DFT results

crystal, symmetry, case, theory, remark, electron affinity (EA) [eV]
CdCl₂, R3̄m, "atomically thin sheet, 1 layer", rev-vdW-DF2, -, 4.28
Ga2TeSe, -, "neutral Te vacancy (site 3 of 3) in a sheet, 36-atom cell", HSE06@PBE, doubtful, 3.91